Calculated properties

Formula  Space group  Method  Total magnetic moment per atom [μ_B/atom]
SrLu<sub>2</sub>O<sub>7</sub>B<sub>2</sub>  Pnma  r²SCAN  0.00
Bi<sub>2</sub>RaLi<sub>2</sub>  P4/nmm  r²SCAN+rVV10  0.00
WKCs<sub>2</sub>O<sub>3</sub>F<sub>3</sub>  R3m  r²SCAN  0.00
Sc<sub>4</sub>N<sub>2</sub>S<sub>3</sub>  C2/m  r²SCAN+rVV10  0.00